formula, symmetry, system, functional, remark, result
Zn4SeS3, P-43m, "temperature: 300, mass of: Se, mass: 32.1", "Boltzmann equation in r2SCAN+rVV10, with Se's mass set to 32.1", -, "r2SCAN Boltzmann-transport lattice thermal conductivity κ_lat at 300 K, averaged over x, y and z, with the mass of one element artificially changed 32.79 W m-1 K-1; largest principal value of the r2SCAN BTE lattice thermal conductivity tensor at 300 K with the mass of one element artificially altered 32.79 W m-1 K-1; lowest directional κL at 300 K (r2SCAN, phonon BTE, mass of one element altered) 32.79 W m-1 K-1; lattice thermal conductivity anisotropy κ_max/κ_min at 300 K with one element's mass changed (BTE, r2SCAN) 1.00; isotopically pure average lattice thermal conductivity at 300 K (r2SCAN, BTE, one element's mass changed) 36.43 W m-1 K-1; mean phonon Γ/ω at 300 K (r2SCAN BTE, atomic mass of one species altered) 1.54 %"
orthorhombic germanium telluride, -, "temperature: 300, mass of: Ge, mass: 118.7", "Boltzmann equation in r2SCAN+rVV10, with Ge's mass set to 118.7", -, "r2SCAN Boltzmann-transport lattice thermal conductivity κ_lat at 300 K, averaged over x, y and z, with the mass of one element artificially changed 2.71 W m-1 K-1; largest principal value of the r2SCAN BTE lattice thermal conductivity tensor at 300 K with the mass of one element artificially altered 5.16 W m-1 K-1; lowest directional κL at 300 K (r2SCAN, phonon BTE, mass of one element altered) 0.79 W m-1 K-1; lattice thermal conductivity anisotropy κ_max/κ_min at 300 K with one element's mass changed (BTE, r2SCAN) 6.50; isotopically pure average lattice thermal conductivity at 300 K (r2SCAN, BTE, one element's mass changed) 2.83 W m-1 K-1; mean phonon Γ/ω at 300 K (r2SCAN BTE, atomic mass of one species altered) 1.10 %"
BaCu₂GeS₄, #152, "temperature: 300, mass of: S, mass: 79.0", "Boltzmann equation in r2SCAN+rVV10, with S's mass set to 79", -, "r2SCAN Boltzmann-transport lattice thermal conductivity κ_lat at 300 K, averaged over x, y and z, with the mass of one element artificially changed 1.80 W m-1 K-1; largest principal value of the r2SCAN BTE lattice thermal conductivity tensor at 300 K with the mass of one element artificially altered 1.81 W m-1 K-1; lowest directional κL at 300 K (r2SCAN, phonon BTE, mass of one element altered) 1.77 W m-1 K-1; lattice thermal conductivity anisotropy κ_max/κ_min at 300 K with one element's mass changed (BTE, r2SCAN) 1.02; isotopically pure average lattice thermal conductivity at 300 K (r2SCAN, BTE, one element's mass changed) 1.80 W m-1 K-1; mean phonon Γ/ω at 300 K (r2SCAN BTE, atomic mass of one species altered) 3.20 %"
spinel MgRh₂O₄, #227, "temperature: 300, mass of: Rh, mass: 27.0", "Boltzmann equation in r2SCAN, with Rh's mass set to 27", -, "r2SCAN Boltzmann-transport lattice thermal conductivity κ_lat at 300 K, averaged over x, y and z, with the mass of one element artificially changed 55.12 W m-1 K-1; largest principal value of the r2SCAN BTE lattice thermal conductivity tensor at 300 K with the mass of one element artificially altered 55.12 W m-1 K-1; lowest directional κL at 300 K (r2SCAN, phonon BTE, mass of one element altered) 55.12 W m-1 K-1; lattice thermal conductivity anisotropy κ_max/κ_min at 300 K with one element's mass changed (BTE, r2SCAN) 1.00; isotopically pure average lattice thermal conductivity at 300 K (r2SCAN, BTE, one element's mass changed) 56.10 W m-1 K-1; mean phonon Γ/ω at 300 K (r2SCAN BTE, atomic mass of one species altered) 0.50 %"
Ba2CaWO6, I4/m, "temperature: 300, mass of: Ba, mass: 87.6", "Boltzmann equation in r2SCAN, with Ba's mass set to 87.6", -, "r2SCAN Boltzmann-transport lattice thermal conductivity κ_lat at 300 K, averaged over x, y and z, with the mass of one element artificially changed 1.67 W m-1 K-1; largest principal value of the r2SCAN BTE lattice thermal conductivity tensor at 300 K with the mass of one element artificially altered 1.70 W m-1 K-1; lowest directional κL at 300 K (r2SCAN, phonon BTE, mass of one element altered) 1.65 W m-1 K-1; lattice thermal conductivity anisotropy κ_max/κ_min at 300 K with one element's mass changed (BTE, r2SCAN) 1.03; isotopically pure average lattice thermal conductivity at 300 K (r2SCAN, BTE, one element's mass changed) 1.68 W m-1 K-1; mean phonon Γ/ω at 300 K (r2SCAN BTE, atomic mass of one species altered) 5.04 %"
"chromium(II,III) fluoride", #15, "temperature: 300, mass of: F, mass: 1.0", "Boltzmann equation in r2SCAN, with F's mass set to 1", without scattering by spins, "r2SCAN Boltzmann-transport lattice thermal conductivity κ_lat at 300 K, averaged over x, y and z, with the mass of one element artificially changed 19.71 W m-1 K-1; largest principal value of the r2SCAN BTE lattice thermal conductivity tensor at 300 K with the mass of one element artificially altered 27.21 W m-1 K-1; lowest directional κL at 300 K (r2SCAN, phonon BTE, mass of one element altered) 7.69 W m-1 K-1; lattice thermal conductivity anisotropy κ_max/κ_min at 300 K with one element's mass changed (BTE, r2SCAN) 3.54; isotopically pure average lattice thermal conductivity at 300 K (r2SCAN, BTE, one element's mass changed) 20.01 W m-1 K-1; κL along a at 300 K (BTE, r2SCAN, one element's mass modified) 7.80 W m-1 K-1"
Cu₂ZnGeTe₂Se₂, #5, "temperature: 300, mass of: Zn, mass: 112.4", "Boltzmann equation in r2SCAN+rVV10, with Zn's mass set to 112.4", -, "r2SCAN Boltzmann-transport lattice thermal conductivity κ_lat at 300 K, averaged over x, y and z, with the mass of one element artificially changed 6.38 W m-1 K-1; largest principal value of the r2SCAN BTE lattice thermal conductivity tensor at 300 K with the mass of one element artificially altered 6.59 W m-1 K-1; lowest directional κL at 300 K (r2SCAN, phonon BTE, mass of one element altered) 6.23 W m-1 K-1; lattice thermal conductivity anisotropy κ_max/κ_min at 300 K with one element's mass changed (BTE, r2SCAN) 1.06; isotopically pure average lattice thermal conductivity at 300 K (r2SCAN, BTE, one element's mass changed) 6.49 W m-1 K-1; mean phonon Γ/ω at 300 K (r2SCAN BTE, atomic mass of one species altered) 1.92 %"
MgAuF₅, #2, "temperature: 300, mass of: Au, mass: 24.3", "Boltzmann equation in r2SCAN, with Au's mass set to 24.3", -, "r2SCAN Boltzmann-transport lattice thermal conductivity κ_lat at 300 K, averaged over x, y and z, with the mass of one element artificially changed 4.42 W m-1 K-1; largest principal value of the r2SCAN BTE lattice thermal conductivity tensor at 300 K with the mass of one element artificially altered 6.63 W m-1 K-1; lowest directional κL at 300 K (r2SCAN, phonon BTE, mass of one element altered) 2.75 W m-1 K-1; lattice thermal conductivity anisotropy κ_max/κ_min at 300 K with one element's mass changed (BTE, r2SCAN) 2.41; isotopically pure average lattice thermal conductivity at 300 K (r2SCAN, BTE, one element's mass changed) 4.43 W m-1 K-1; mean phonon Γ/ω at 300 K (r2SCAN BTE, atomic mass of one species altered) 3.37 %"
RbLiZnS₂, #119, "temperature: 300, grain: 50, mass of: Rb, mass: 39.0", "Boltzmann equation in r2SCAN+rVV10, with Rb's mass set to 39", -, "r2SCAN Boltzmann-transport lattice thermal conductivity κ_lat at 300 K, averaged over x, y and z, with the mass of one element artificially changed 4.19 W m-1 K-1; largest principal value of the r2SCAN BTE lattice thermal conductivity tensor at 300 K with the mass of one element artificially altered 5.21 W m-1 K-1; lowest directional κL at 300 K (r2SCAN, phonon BTE, mass of one element altered) 2.14 W m-1 K-1; lattice thermal conductivity anisotropy κ_max/κ_min at 300 K with one element's mass changed (BTE, r2SCAN) 2.43; isotopically pure average lattice thermal conductivity at 300 K (r2SCAN, BTE, one element's mass changed) 4.29 W m-1 K-1; mean phonon Γ/ω at 300 K (r2SCAN BTE, atomic mass of one species altered) 1.70 %"
thoreaulite (SnTa₂O₆), -, "temperature: 300, mass of: Ta, mass: 92.9", "Boltzmann equation in r2SCAN, with Ta's mass set to 92.9", -, "r2SCAN Boltzmann-transport lattice thermal conductivity κ_lat at 300 K, averaged over x, y and z, with the mass of one element artificially changed 3.23 W m-1 K-1; largest principal value of the r2SCAN BTE lattice thermal conductivity tensor at 300 K with the mass of one element artificially altered 4.24 W m-1 K-1; lowest directional κL at 300 K (r2SCAN, phonon BTE, mass of one element altered) 2.35 W m-1 K-1; lattice thermal conductivity anisotropy κ_max/κ_min at 300 K with one element's mass changed (BTE, r2SCAN) 1.80; isotopically pure average lattice thermal conductivity at 300 K (r2SCAN, BTE, one element's mass changed) 3.24 W m-1 K-1; mean phonon Γ/ω at 300 K (r2SCAN BTE, atomic mass of one species altered) 3.13 %"
Sr₅Ag₂O₈, #139, "temperature: 300, mass of: Sr, mass: 164.5", "Boltzmann equation in r2SCAN, with Sr's mass set to 164.5", -, "r2SCAN Boltzmann-transport lattice thermal conductivity κ_lat at 300 K, averaged over x, y and z, with the mass of one element artificially changed 3.94 W m-1 K-1; largest principal value of the r2SCAN BTE lattice thermal conductivity tensor at 300 K with the mass of one element artificially altered 4.71 W m-1 K-1; lowest directional κL at 300 K (r2SCAN, phonon BTE, mass of one element altered) 3.55 W m-1 K-1; lattice thermal conductivity anisotropy κ_max/κ_min at 300 K with one element's mass changed (BTE, r2SCAN) 1.33; isotopically pure average lattice thermal conductivity at 300 K (r2SCAN, BTE, one element's mass changed) 3.95 W m-1 K-1; mean phonon Γ/ω at 300 K (r2SCAN BTE, atomic mass of one species altered) 2.64 %"
sodium germanate, #36, "temperature: 300, mass of: Na, mass: 6.9", "Boltzmann equation in r2SCAN, with Na's mass set to 6.9", -, "r2SCAN Boltzmann-transport lattice thermal conductivity κ_lat at 300 K, averaged over x, y and z, with the mass of one element artificially changed 6.97 W m-1 K-1; largest principal value of the r2SCAN BTE lattice thermal conductivity tensor at 300 K with the mass of one element artificially altered 8.34 W m-1 K-1; lowest directional κL at 300 K (r2SCAN, phonon BTE, mass of one element altered) 6.21 W m-1 K-1; lattice thermal conductivity anisotropy κ_max/κ_min at 300 K with one element's mass changed (BTE, r2SCAN) 1.34; isotopically pure average lattice thermal conductivity at 300 K (r2SCAN, BTE, one element's mass changed) 7.03 W m-1 K-1; mean phonon Γ/ω at 300 K (r2SCAN BTE, atomic mass of one species altered) 2.51 %"
Nb₃GaN, #63, "temperature: 300, mass of: N, mass: 70.0", "Boltzmann equation in r2SCAN, with N's mass set to 70", "without scattering by electrons; metallic, and in good metals electrons carry most of the heat; the lattice part leaves out scattering by electrons, so may be too high", "r2SCAN Boltzmann-transport lattice thermal conductivity κ_lat at 300 K, averaged over x, y and z, with the mass of one element artificially changed 13.07 W m-1 K-1; largest principal value of the r2SCAN BTE lattice thermal conductivity tensor at 300 K with the mass of one element artificially altered 15.88 W m-1 K-1; lowest directional κL at 300 K (r2SCAN, phonon BTE, mass of one element altered) 9.73 W m-1 K-1; lattice thermal conductivity anisotropy κ_max/κ_min at 300 K with one element's mass changed (BTE, r2SCAN) 1.63; isotopically pure average lattice thermal conductivity at 300 K (r2SCAN, BTE, one element's mass changed) 13.14 W m-1 K-1; κL along a at 300 K (BTE, r2SCAN, one element's mass modified) 15.88 W m-1 K-1"
HgIn2S4, Fd-3m, "temperature: 300, grain: 20, mass of: Hg, mass: 24.3", "Boltzmann equation in r2SCAN, with Hg's mass set to 24.3", -, "r2SCAN Boltzmann-transport lattice thermal conductivity κ_lat at 300 K, averaged over x, y and z, with the mass of one element artificially changed 3.32 W m-1 K-1; largest principal value of the r2SCAN BTE lattice thermal conductivity tensor at 300 K with the mass of one element artificially altered 3.32 W m-1 K-1; lowest directional κL at 300 K (r2SCAN, phonon BTE, mass of one element altered) 3.32 W m-1 K-1; lattice thermal conductivity anisotropy κ_max/κ_min at 300 K with one element's mass changed (BTE, r2SCAN) 1.00; isotopically pure average lattice thermal conductivity at 300 K (r2SCAN, BTE, one element's mass changed) 3.33 W m-1 K-1; mean phonon Γ/ω at 300 K (r2SCAN BTE, atomic mass of one species altered) 4.20 %"
CaF2-type PtGa₂, -, "temperature: 300, mass of: Pt, mass: 106.4", "Boltzmann equation in r2SCAN, with Pt's mass set to 106.4", "without scattering by electrons; metallic, and in good metals electrons carry most of the heat; the lattice part leaves out scattering by electrons, so may be too high", "r2SCAN Boltzmann-transport lattice thermal conductivity κ_lat at 300 K, averaged over x, y and z, with the mass of one element artificially changed 4.91 W m-1 K-1; largest principal value of the r2SCAN BTE lattice thermal conductivity tensor at 300 K with the mass of one element artificially altered 4.91 W m-1 K-1; lowest directional κL at 300 K (r2SCAN, phonon BTE, mass of one element altered) 4.91 W m-1 K-1; lattice thermal conductivity anisotropy κ_max/κ_min at 300 K with one element's mass changed (BTE, r2SCAN) 1.00; isotopically pure average lattice thermal conductivity at 300 K (r2SCAN, BTE, one element's mass changed) 4.93 W m-1 K-1; κL along a at 300 K (BTE, r2SCAN, one element's mass modified) 4.91 W m-1 K-1"
SrIn₂N₂, #166, "temperature: 300, mass of: Sr, mass: 24.3", "Boltzmann equation in r2SCAN, with Sr's mass set to 24.3", -, "r2SCAN Boltzmann-transport lattice thermal conductivity κ_lat at 300 K, averaged over x, y and z, with the mass of one element artificially changed 15.69 W m-1 K-1; largest principal value of the r2SCAN BTE lattice thermal conductivity tensor at 300 K with the mass of one element artificially altered 16.90 W m-1 K-1; lowest directional κL at 300 K (r2SCAN, phonon BTE, mass of one element altered) 13.27 W m-1 K-1; lattice thermal conductivity anisotropy κ_max/κ_min at 300 K with one element's mass changed (BTE, r2SCAN) 1.27; isotopically pure average lattice thermal conductivity at 300 K (r2SCAN, BTE, one element's mass changed) 15.74 W m-1 K-1; mean phonon Γ/ω at 300 K (r2SCAN BTE, atomic mass of one species altered) 1.53 %"
aluminum tantalate, #12, "temperature: 300, mass of: Ta, mass: 92.9", "Boltzmann equation in r2SCAN, with Ta's mass set to 92.9", -, "r2SCAN Boltzmann-transport lattice thermal conductivity κ_lat at 300 K, averaged over x, y and z, with the mass of one element artificially changed 18.63 W m-1 K-1; largest principal value of the r2SCAN BTE lattice thermal conductivity tensor at 300 K with the mass of one element artificially altered 22.43 W m-1 K-1; lowest directional κL at 300 K (r2SCAN, phonon BTE, mass of one element altered) 16.31 W m-1 K-1; lattice thermal conductivity anisotropy κ_max/κ_min at 300 K with one element's mass changed (BTE, r2SCAN) 1.38; isotopically pure average lattice thermal conductivity at 300 K (r2SCAN, BTE, one element's mass changed) 18.64 W m-1 K-1; mean phonon Γ/ω at 300 K (r2SCAN BTE, atomic mass of one species altered) 1.31 %"
CaSiTeO₆, #149, "temperature: 300, mass of: Ca, mass: 10.0", "Boltzmann equation in r2SCAN, with Ca's mass set to 10", -, "r2SCAN Boltzmann-transport lattice thermal conductivity κ_lat at 300 K, averaged over x, y and z, with the mass of one element artificially changed 17.41 W m-1 K-1; largest principal value of the r2SCAN BTE lattice thermal conductivity tensor at 300 K with the mass of one element artificially altered 22.44 W m-1 K-1; lowest directional κL at 300 K (r2SCAN, phonon BTE, mass of one element altered) 7.34 W m-1 K-1; lattice thermal conductivity anisotropy κ_max/κ_min at 300 K with one element's mass changed (BTE, r2SCAN) 3.06; isotopically pure average lattice thermal conductivity at 300 K (r2SCAN, BTE, one element's mass changed) 17.86 W m-1 K-1; mean phonon Γ/ω at 300 K (r2SCAN BTE, atomic mass of one species altered) 1.00 %"
BeCdSn2As4, I-42m, "temperature: 300, mass of: As, mass: 121.8", "Boltzmann equation in r2SCAN+rVV10, with As's mass set to 121.8", -, "r2SCAN Boltzmann-transport lattice thermal conductivity κ_lat at 300 K, averaged over x, y and z, with the mass of one element artificially changed 13.38 W m-1 K-1; largest principal value of the r2SCAN BTE lattice thermal conductivity tensor at 300 K with the mass of one element artificially altered 14.09 W m-1 K-1; lowest directional κL at 300 K (r2SCAN, phonon BTE, mass of one element altered) 11.95 W m-1 K-1; lattice thermal conductivity anisotropy κ_max/κ_min at 300 K with one element's mass changed (BTE, r2SCAN) 1.18; isotopically pure average lattice thermal conductivity at 300 K (r2SCAN, BTE, one element's mass changed) 13.60 W m-1 K-1; mean phonon Γ/ω at 300 K (r2SCAN BTE, atomic mass of one species altered) 0.66 %"
Hg2Cd2ZnTe5, C2, "temperature: 300, mass of: Hg, mass: 112.4", "Boltzmann equation in r2SCAN+rVV10, with Hg's mass set to 112.4", -, "r2SCAN Boltzmann-transport lattice thermal conductivity κ_lat at 300 K, averaged over x, y and z, with the mass of one element artificially changed 1.23 W m-1 K-1; largest principal value of the r2SCAN BTE lattice thermal conductivity tensor at 300 K with the mass of one element artificially altered 1.27 W m-1 K-1; lowest directional κL at 300 K (r2SCAN, phonon BTE, mass of one element altered) 1.19 W m-1 K-1; lattice thermal conductivity anisotropy κ_max/κ_min at 300 K with one element's mass changed (BTE, r2SCAN) 1.07; isotopically pure average lattice thermal conductivity at 300 K (r2SCAN, BTE, one element's mass changed) 1.23 W m-1 K-1; mean phonon Γ/ω at 300 K (r2SCAN BTE, atomic mass of one species altered) 4.61 %"
Li₂ZnSiTe₄, #121, "temperature: 300, mass of: Li, mass: 63.5", "Boltzmann equation in r2SCAN, with Li's mass set to 63.5", -, "r2SCAN Boltzmann-transport lattice thermal conductivity κ_lat at 300 K, averaged over x, y and z, with the mass of one element artificially changed 3.42 W m-1 K-1; largest principal value of the r2SCAN BTE lattice thermal conductivity tensor at 300 K with the mass of one element artificially altered 4.09 W m-1 K-1; lowest directional κL at 300 K (r2SCAN, phonon BTE, mass of one element altered) 2.08 W m-1 K-1; lattice thermal conductivity anisotropy κ_max/κ_min at 300 K with one element's mass changed (BTE, r2SCAN) 1.97; isotopically pure average lattice thermal conductivity at 300 K (r2SCAN, BTE, one element's mass changed) 3.53 W m-1 K-1; mean phonon Γ/ω at 300 K (r2SCAN BTE, atomic mass of one species altered) 1.34 %"
BiWSbO₆, #5, "temperature: 300, mass of: Sb, mass: 209.0", "Boltzmann equation in r2SCAN, with Sb's mass set to 209", -, "r2SCAN Boltzmann-transport lattice thermal conductivity κ_lat at 300 K, averaged over x, y and z, with the mass of one element artificially changed 2.79 W m-1 K-1; largest principal value of the r2SCAN BTE lattice thermal conductivity tensor at 300 K with the mass of one element artificially altered 3.65 W m-1 K-1; lowest directional κL at 300 K (r2SCAN, phonon BTE, mass of one element altered) 1.62 W m-1 K-1; lattice thermal conductivity anisotropy κ_max/κ_min at 300 K with one element's mass changed (BTE, r2SCAN) 2.25; isotopically pure average lattice thermal conductivity at 300 K (r2SCAN, BTE, one element's mass changed) 2.80 W m-1 K-1; mean phonon Γ/ω at 300 K (r2SCAN BTE, atomic mass of one species altered) 2.90 %"
LaSiH, #63, "temperature: 300, mass of: Si, mass: 72.6", "Boltzmann equation in r2SCAN, with Si's mass set to 72.6", "without scattering by electrons; metallic, and in good metals electrons carry most of the heat; the lattice part leaves out scattering by electrons, so may be too high", "r2SCAN Boltzmann-transport lattice thermal conductivity κ_lat at 300 K, averaged over x, y and z, with the mass of one element artificially changed 15.39 W m-1 K-1; largest principal value of the r2SCAN BTE lattice thermal conductivity tensor at 300 K with the mass of one element artificially altered 21.23 W m-1 K-1; lowest directional κL at 300 K (r2SCAN, phonon BTE, mass of one element altered) 9.86 W m-1 K-1; lattice thermal conductivity anisotropy κ_max/κ_min at 300 K with one element's mass changed (BTE, r2SCAN) 2.15; isotopically pure average lattice thermal conductivity at 300 K (r2SCAN, BTE, one element's mass changed) 15.68 W m-1 K-1; κL along a at 300 K (BTE, r2SCAN, one element's mass modified) 15.08 W m-1 K-1"
HgGeN₂, #33, "temperature: 300, mass of: Hg, mass: 112.4", "Boltzmann equation in r2SCAN, with Hg's mass set to 112.4", -, "r2SCAN Boltzmann-transport lattice thermal conductivity κ_lat at 300 K, averaged over x, y and z, with the mass of one element artificially changed 5.53 W m-1 K-1; largest principal value of the r2SCAN BTE lattice thermal conductivity tensor at 300 K with the mass of one element artificially altered 5.79 W m-1 K-1; lowest directional κL at 300 K (r2SCAN, phonon BTE, mass of one element altered) 5.15 W m-1 K-1; lattice thermal conductivity anisotropy κ_max/κ_min at 300 K with one element's mass changed (BTE, r2SCAN) 1.12; isotopically pure average lattice thermal conductivity at 300 K (r2SCAN, BTE, one element's mass changed) 5.58 W m-1 K-1; mean phonon Γ/ω at 300 K (r2SCAN BTE, atomic mass of one species altered) 1.51 %"
LuFe₂ScO₆, #143, "temperature: 300, mass of: Sc, mass: 175.0", "Boltzmann equation in r2SCAN, with Sc's mass set to 175", without scattering by spins, "r2SCAN Boltzmann-transport lattice thermal conductivity κ_lat at 300 K, averaged over x, y and z, with the mass of one element artificially changed 7.62 W m-1 K-1; largest principal value of the r2SCAN BTE lattice thermal conductivity tensor at 300 K with the mass of one element artificially altered 7.86 W m-1 K-1; lowest directional κL at 300 K (r2SCAN, phonon BTE, mass of one element altered) 7.14 W m-1 K-1; lattice thermal conductivity anisotropy κ_max/κ_min at 300 K with one element's mass changed (BTE, r2SCAN) 1.10; isotopically pure average lattice thermal conductivity at 300 K (r2SCAN, BTE, one element's mass changed) 7.63 W m-1 K-1; κL along a at 300 K (BTE, r2SCAN, one element's mass modified) 7.86 W m-1 K-1"
manganese bismuth selenide, #12, "temperature: 300, mass of: Bi, mass: 121.8", "Boltzmann equation in r2SCAN+rVV10, with Bi's mass set to 121.8", without scattering by spins, "r2SCAN Boltzmann-transport lattice thermal conductivity κ_lat at 300 K, averaged over x, y and z, with the mass of one element artificially changed 1.16 W m-1 K-1; largest principal value of the r2SCAN BTE lattice thermal conductivity tensor at 300 K with the mass of one element artificially altered 1.74 W m-1 K-1; lowest directional κL at 300 K (r2SCAN, phonon BTE, mass of one element altered) 0.64 W m-1 K-1; lattice thermal conductivity anisotropy κ_max/κ_min at 300 K with one element's mass changed (BTE, r2SCAN) 2.72; isotopically pure average lattice thermal conductivity at 300 K (r2SCAN, BTE, one element's mass changed) 1.17 W m-1 K-1; κL along a at 300 K (BTE, r2SCAN, one element's mass modified) 1.08 W m-1 K-1"
Li2MgH4, Pbam, "temperature: 300, mass of: Li, mass: 2.0", "Boltzmann equation in r2SCAN+rVV10, with Li's mass set to 2", -, "r2SCAN Boltzmann-transport lattice thermal conductivity κ_lat at 300 K, averaged over x, y and z, with the mass of one element artificially changed 10.13 W m-1 K-1; largest principal value of the r2SCAN BTE lattice thermal conductivity tensor at 300 K with the mass of one element artificially altered 15.01 W m-1 K-1; lowest directional κL at 300 K (r2SCAN, phonon BTE, mass of one element altered) 7.49 W m-1 K-1; lattice thermal conductivity anisotropy κ_max/κ_min at 300 K with one element's mass changed (BTE, r2SCAN) 2.00; isotopically pure average lattice thermal conductivity at 300 K (r2SCAN, BTE, one element's mass changed) 10.56 W m-1 K-1; mean phonon Γ/ω at 300 K (r2SCAN BTE, atomic mass of one species altered) 5.24 %"
GaAl₂N₃, #36, "temperature: 300, mass of: Ga, mass: 27.0", "Boltzmann equation in r2SCAN, with Ga's mass set to 27", -, "r2SCAN Boltzmann-transport lattice thermal conductivity κ_lat at 300 K, averaged over x, y and z, with the mass of one element artificially changed 245.47 W m-1 K-1; largest principal value of the r2SCAN BTE lattice thermal conductivity tensor at 300 K with the mass of one element artificially altered 255.84 W m-1 K-1; lowest directional κL at 300 K (r2SCAN, phonon BTE, mass of one element altered) 238.50 W m-1 K-1; lattice thermal conductivity anisotropy κ_max/κ_min at 300 K with one element's mass changed (BTE, r2SCAN) 1.07; isotopically pure average lattice thermal conductivity at 300 K (r2SCAN, BTE, one element's mass changed) 250.16 W m-1 K-1; mean phonon Γ/ω at 300 K (r2SCAN BTE, atomic mass of one species altered) 0.21 %"
inverse perovskite Ca₃SnO, -, "temperature: 300, mass of: Sn, mass: 72.6", "Boltzmann equation in r2SCAN, with Sn's mass set to 72.6", -, "r2SCAN Boltzmann-transport lattice thermal conductivity κ_lat at 300 K, averaged over x, y and z, with the mass of one element artificially changed 7.74 W m-1 K-1; largest principal value of the r2SCAN BTE lattice thermal conductivity tensor at 300 K with the mass of one element artificially altered 7.74 W m-1 K-1; lowest directional κL at 300 K (r2SCAN, phonon BTE, mass of one element altered) 7.74 W m-1 K-1; lattice thermal conductivity anisotropy κ_max/κ_min at 300 K with one element's mass changed (BTE, r2SCAN) 1.00; isotopically pure average lattice thermal conductivity at 300 K (r2SCAN, BTE, one element's mass changed) 8.02 W m-1 K-1; mean phonon Γ/ω at 300 K (r2SCAN BTE, atomic mass of one species altered) 1.39 %"
MgAlCrO₄, #74, "temperature: 300, mass of: Mg, mass: 58.9", "Boltzmann equation in r2SCAN, with Mg's mass set to 58.9", without scattering by spins, "r2SCAN Boltzmann-transport lattice thermal conductivity κ_lat at 300 K, averaged over x, y and z, with the mass of one element artificially changed 37.84 W m-1 K-1; largest principal value of the r2SCAN BTE lattice thermal conductivity tensor at 300 K with the mass of one element artificially altered 39.65 W m-1 K-1; lowest directional κL at 300 K (r2SCAN, phonon BTE, mass of one element altered) 34.56 W m-1 K-1; lattice thermal conductivity anisotropy κ_max/κ_min at 300 K with one element's mass changed (BTE, r2SCAN) 1.15; isotopically pure average lattice thermal conductivity at 300 K (r2SCAN, BTE, one element's mass changed) 39.19 W m-1 K-1; κL along a at 300 K (BTE, r2SCAN, one element's mass modified) 34.56 W m-1 K-1"
gamma-magnesium orthogermanate, -, "temperature: 300, mass of: Mg, mass: 100.0", "Boltzmann equation in r2SCAN, with Mg's mass set to 100", -, "r2SCAN Boltzmann-transport lattice thermal conductivity κ_lat at 300 K, averaged over x, y and z, with the mass of one element artificially changed 23.68 W m-1 K-1; largest principal value of the r2SCAN BTE lattice thermal conductivity tensor at 300 K with the mass of one element artificially altered 23.68 W m-1 K-1; lowest directional κL at 300 K (r2SCAN, phonon BTE, mass of one element altered) 23.68 W m-1 K-1; lattice thermal conductivity anisotropy κ_max/κ_min at 300 K with one element's mass changed (BTE, r2SCAN) 1.00; isotopically pure average lattice thermal conductivity at 300 K (r2SCAN, BTE, one element's mass changed) 24.88 W m-1 K-1; mean phonon Γ/ω at 300 K (r2SCAN BTE, atomic mass of one species altered) 1.40 %"
wurtz-stannite Cu₂HgSiS₄, -, "temperature: 300, mass of: Hg, mass: 63.5", "Boltzmann equation in r2SCAN, with Hg's mass set to 63.5", -, "r2SCAN Boltzmann-transport lattice thermal conductivity κ_lat at 300 K, averaged over x, y and z, with the mass of one element artificially changed 2.35 W m-1 K-1; largest principal value of the r2SCAN BTE lattice thermal conductivity tensor at 300 K with the mass of one element artificially altered 2.63 W m-1 K-1; lowest directional κL at 300 K (r2SCAN, phonon BTE, mass of one element altered) 1.95 W m-1 K-1; lattice thermal conductivity anisotropy κ_max/κ_min at 300 K with one element's mass changed (BTE, r2SCAN) 1.35; isotopically pure average lattice thermal conductivity at 300 K (r2SCAN, BTE, one element's mass changed) 2.36 W m-1 K-1; mean phonon Γ/ω at 300 K (r2SCAN BTE, atomic mass of one species altered) 3.93 %"